DFT results

rhombohedral AlTiN2 (R-3m, No. 166), arsenic dissolved at low concentration; DFT (r2SCAN); E_sol(As) 4.05 eV; enthalpy of solution of As at saturation 4.05 eV; lattice volume change per dissolved arsenic atom 5.8 Å³